First-principles data

1. Ga₂ZrI₆ (R-3): r2SCAN+rVV10 volume 37.9 Å^3/atom